Computed values

- homogeneous gas reaction in which SiF₄ and GeH₄ swap ligands to yield SiHF₃ and GeH₃F: ωB97M-V//ωB97X-D3(BJ) (remark: not checked against measurements) activation enthalpy at 298 K (from separated reactants, singlet path) 188.8 kJ/mol
- gas-phase addition W((CH3)3CN)2(N(CH3)2)2 + H2 → WH((CH3)3CNH)((CH3)3CN)(N(CH3)2)2: PBE0-D3(BJ)//ωB97X-D3(BJ) (remark: not checked against measurements) activation enthalpy at 298 K (from separated reactants, singlet path) 135.1 kJ/mol
- the gas-phase abstraction Al(C2H5)3 + O → Al(C2H4)(C2H5)2 + OH: PW6B95-D3(BJ)//ωB97X-D3(BJ) (remark: the same calculation in ωB97M-V missed its lab check on activation energies; the saddle lies below the separated products) activation enthalpy at 298 K (from separated reactants, triplet path) -171.8 kJ/mol
- the gas-phase ligand exchange SiH2(OCH3)2 + BH3 → SiH3OCH3 + BH2OCH3: PBE0-D3(BJ)//ωB97X-D3(BJ) (remark: not checked against measurements) activation enthalpy at 298 K (from separated reactants, singlet path) -31.2 kJ/mol
- gas-phase formation of Ru(NH₂NH)Cl₃ and HCl from RuCl₄ and N₂H₄ by protonolysis: CCSD(T)//ωB97X-D3(BJ) (remark: the same calculation in ωB97M-V missed its lab check on activation energies; a ground state's spin is unsure; spin-contaminated; its basis overbinds saddles with such heavy atoms, so the barrier is probably too low) activation enthalpy at 298 K (from separated reactants, singlet path) -77.0 kJ/mol
- gas-phase formation of Al(CH₃)₂(PH₂) and HCl from Al(CH₃)₂Cl and PH₃ by protonolysis: PW6B95-D3(BJ)//ωB97X-D3(BJ) (remark: the same calculation in ωB97M-V missed its lab check on activation energies; the saddle lies below the separated products) activation enthalpy at 298 K (from separated reactants, singlet path) 100.2 kJ/mol
- homogeneous gas reaction in which TaH(CH₃O)₄ and SiH₄ swap ligands to yield TaH₂(CH₃O)₃ and SiH₃OCH₃: PW6B95-D3(BJ)//ωB97X-D3(BJ) (remark: not checked against measurements; the saddle lies below the separated products) activation enthalpy at 298 K (from separated reactants, singlet path) 27.6 kJ/mol
- the gas-phase reaction Zn(C2H5)2 → ZnH(C2H5) + C2H4: CCSD(T)//PBE0-D3(BJ) (remark: the same calculation in ωB97M-V missed its lab check on main-group barriers) activation enthalpy at 298 K (one step) 187.2 kJ/mol